We ran DFT (LDA) on substitutional Hf on the Zr site in cubic Zr3TaC4 in #221 (sublattice concentration 1/12) and found that its density of states within about 0.4 eV of the Fermi energy is 0.240 states/eV per atom.

We ran DFT (PBE) on substitutional Cl on the Se site in a sheet of tantalum diselenide (x_Cl = 4.17%) and found that its density of states within about 0.4 eV of the Fermi energy is 0.566 states/eV per atom.

We ran DFT (PBEsol) on substitutional Pt on the Fe site in hexagonal FeCo3 in #187 (sublattice concentration 1/9) and found that its density of states within about 0.4 eV of the Fermi energy is 1.160 states/eV per atom, its spin polarization near the Fermi level is -31.21 %, its cell spin magnetic moment is 60.72 Bohr magnetons and its largest on-site spin moment is 2.195 Bohr magnetons.

When substitutional Se on the P site in trigonal In3P2As in #164 (sublattice concentration 1/8) is calculated with DFT (LDA), the density of states within about 0.4 eV of the Fermi energy is 0.428 states/eV per atom.

When substitutional P on the B site in orthorhombic chromium monoboride (sublattice concentration 1/12) is calculated with DFT (PBE), the density of states within about 0.4 eV of the Fermi energy is 0.681 states/eV per atom.

When substitutional W on the Mo site (site 1 of 2) in monoclinic TaMo3N4 in #12 (x_W = 8.33%) is calculated with DFT (PBEsol), the density of states within about 0.4 eV of the Fermi energy is 0.428 states/eV per atom.

We ran DFT (r2SCAN) on substitutional P on the Si site (next to 4 Si) in rhombohedral ordered Sn0.25Ge0.125Si0.625 in #160 (sublattice concentration 1/20) and found that its density of states within about 0.4 eV of the Fermi energy is 0.117 states/eV per atom.

We ran DFT (PBEsol) on substitutional Ni on the Si site in tetragonal cobalt disilicide in #139 ((001)-oriented, in-plane biaxial strain of -0.8%, 1 of 16 sites doped) and found that its density of states within about 0.4 eV of the Fermi energy is 0.422 states/eV per atom.

When substitutional Sb on the S site (next to 2 Mo and 1 Re) in orthorhombic MoReS2Te2 in #44 (x_Sb = 25%) is calculated with DFT (PBE), the density of states within about 0.4 eV of the Fermi energy is 0.510 states/eV per atom.

When cubic trichromium silicide in #223 is calculated with DFT (PBE), the density of states within about 0.4 eV of the Fermi energy is 0.690 states/eV per atom.

When a neutral W antisite on the Nb site in hexagonal NbWS4 in #187 (simulation box of 24 atoms) is calculated with DFT (PBE), the density of states within about 0.4 eV of the Fermi energy is 0.284 states/eV per atom.

We ran DFT (PBE) on substitutional N on the S site in hexagonal NbSnS2 in #194 (sublattice concentration 1/16) (remark: doubtful) and found that its density of states within about 0.4 eV of the Fermi energy is 0.362 states/eV per atom.

When a neutral C vacancy defect in trigonal NbMoCN in #156 (simulation box of 36 atoms) is calculated with DFT (PBE), the density of states within about 0.4 eV of the Fermi energy is 0.375 states/eV per atom.

When substitutional Zn on the Co site in orthorhombic CoNiSi4 in #59 (sublattice concentration 1/4) is calculated with DFT (PBE), the density of states within about 0.4 eV of the Fermi energy is 0.264 states/eV per atom.

We ran DFT (PBE) on a neutral Fe vacancy in V2FePd in P4/mmm (32-atom cell) and found that its density of states within about 0.4 eV of the Fermi energy is 1.185 states/eV per atom.

When TaW2MoS8 in P1 is calculated with DFT (LDA) (remark: doubtful), the density of states within about 0.4 eV of the Fermi energy is 0.241 states/eV per atom.

When substitutional Fe on the Pd site in cubic LiPd2Sn in #225 (sublattice concentration 1/16) is calculated with DFT (PBE), the density of states within about 0.4 eV of the Fermi energy is 0.433 states/eV per atom, the spin polarization near the Fermi level is -6.00 %, the cell spin magnetic moment is 1.878 Bohr magnetons and the largest on-site spin moment is 2.136 Bohr magnetons.

We ran optB86b-vdW on a neutral Ca antisite on the Ge site in rhombohedral Ca2Pd3Ge in #166 (simulation box of 24 atoms) and found that its density of states within about 0.4 eV of the Fermi energy is 0.451 states/eV per atom.

When a neutral H interstitial in V in Im-3m (32-atom cell) is calculated with LAK, the density of states within about 0.4 eV of the Fermi energy is 1.442 states/eV per atom.

When La substituting for Th in YTh3 in Pm-3m (1 in 24) is calculated with r2SCAN+D3(BJ), the density of states within about 0.4 eV of the Fermi energy is 1.467 states/eV per atom.

We ran DFT (r2SCAN) on rhombohedral CrVO3 in #161 and found that its density of states within about 0.4 eV of the Fermi energy is 0.371 states/eV per atom, its spin polarization near the Fermi level is -99.99 % and its largest on-site spin moment is 2.201 Bohr magnetons.

When neutral N at an interstitial site in orthorhombic TaTi3Si4 in #47 (simulation box of 32 atoms) is calculated with revTPSS, the density of states within about 0.4 eV of the Fermi energy is 0.564 states/eV per atom.

We ran DFT (PBEsol) on orthorhombic MoMnCo2P2 in #31 and found that its density of states within about 0.4 eV of the Fermi energy is 0.784 states/eV per atom, its spin polarization near the Fermi level is 5.16 % and its largest on-site spin moment is 2.589 Bohr magnetons.

When rhombohedral Y3TiO6 in #146 is calculated with optB88-vdW (remark: doubtful), the density of states within about 0.4 eV of the Fermi energy is 0.342 states/eV per atom.

When neutral N at an interstitial site in CrB-type calcium monosilicide in #63 (simulation box of 32 atoms) is calculated with MS2, the density of states within about 0.4 eV of the Fermi energy is 0.296 states/eV per atom.

When a neutral Pd antisite on the Zn site in tetragonal Ti2PdZn in #123 (32-atom supercell at +2% (001) epitaxial strain) is calculated with DFT (PBE), the density of states within about 0.4 eV of the Fermi energy is 1.173 states/eV per atom.

When a neutral Si vacancy defect (site 4 of 5) in triclinic SnGeCSi5 in #1 (simulation box of 32 atoms) is calculated with optB88-vdW, the density of states within about 0.4 eV of the Fermi energy is 0.178 states/eV per atom.

We ran r2SCAN+D3(BJ) on a neutral Se vacancy (next to 3 Pt) in ZrPtS2Se2 in P3m1 (24-atom cell) and found that its density of states within about 0.4 eV of the Fermi energy is 0.235 states/eV per atom.

We ran DFT (PBE) on orthorhombic ordered Co2Hf0.5Zr0.5Si2 in #65 and found that its density of states within about 0.4 eV of the Fermi energy is 0.547 states/eV per atom.

When substitutional Ga on the Sn site (next to 1 Si and 3 Sn) in rhombohedral ordered Sn0.5Ge0.25Si0.25 in #160 (sublattice concentration 1/14) is calculated with DFT (PBEsol), the density of states within about 0.4 eV of the Fermi energy is 0.192 states/eV per atom.

When monoclinic ordered Pt3Si0.5Ge1.5 in #12 is calculated with DFT (PBE), the density of states within about 0.4 eV of the Fermi energy is 0.371 states/eV per atom and the ΔE_mix vs. Cmcm Pt3Ge2 and Cmcm Pt3Si2 is 9.700 meV per atom.

When a neutral Ir vacancy in SrIr2 in Fd-3m (24-atom cell) is calculated with DFT (r2SCAN), the density of states within about 0.4 eV of the Fermi energy is 0.842 states/eV per atom.